When LaAu3Al2 (Cmcm, orthorhombic) is calculated with DFT (r2SCAN), the La 5d orbital occupancy per atom is 2.1, the occupied La 5d band center relative to the Fermi level is -2.53 eV, the La 4f orbital occupancy per atom is 0.2, the occupied La 4f band center relative to the Fermi level is -2.02 eV, the Au 5d orbital occupancy per atom is 9.6 and the occupied Au 5d band center relative to the Fermi level is -5.31 eV.

When Ca2Rh3IrAs4 (P-4m2) is calculated with DFT (r2SCAN), the L* is 76, the color coordinate a* is 5, the b* value is 8 and the C* value in CIELAB color space is 9.

When Sr2PdGa7 (P-4m2, tetragonal) is calculated with DFT (r2SCAN), the nearest-neighbour Ga–Ga distance is 2.57 Å, the shortest Pd–Ga distance is 2.57 Å and the shortest Sr–Ga distance is 3.33 Å.

When Mg6Rh5 (Immm, orthorhombic) is calculated with DFT (r2SCAN), the L* is 81, the color coordinate a* is -1, the b* value is 7 and the C* value in CIELAB color space is 7.

We ran r²SCAN+rVV10 on RbPu2SbS8 (Cm) and found that its avg. Bader vol. (Rb) is 25.1 Å3, its avg. Bader vol. (Pu) is 18.2 Å3, its avg. Bader vol. (Sb) is 25.4 Å3 and its avg. Bader vol. (S) is 27.0 Å3.

We ran r²SCAN+rVV10 on Sn6GeF16 (C2/c, monoclinic) and found that its cell volume per atom is 15.8 Å3/atom.

When EuRuTeO6 (P-31c, trigonal) is calculated with DFT (r2SCAN), the formation energy is -1.75 eV atom⁻¹.

When Ge3Sb4O12 (I-43d, cubic) is calculated with DFT (r2SCAN), the avg. Bader vol. (Ge) is 8.0 Å3, the avg. Bader vol. (Sb) is 19.5 Å3 and the avg. Bader vol. (O) is 15.7 Å3.

When the 119Sn Mössbauer spectrum of Sr2IrSn2 (C2/m, monoclinic) is calculated with DFT (r2SCAN), the mean IS (vs. CaSnO3 or SnO2) is 1.90 mm/s.

When CdUTiO6 (P-31c, trigonal) is calculated with DFT (r2SCAN), the formation energy is -2.84 eV atom⁻¹.

When CuNiCoO4 (Imma, orthorhombic) is calculated with r²SCAN+U, the net magnetization is 0.00 μB/atom.

When Tl3CrBr6 (P21/c, monoclinic) is calculated with hybrid DFT (HSE06), the calculated band gap is 2.18 eV.